We ran B2GP-PLYP-D3(BJ)//ωB97X-D3(BJ) on gaseous TeF3 (name: tellurium trifluoride) and found that its adiabatic electron affinity (EA_a) is 2.99 eV.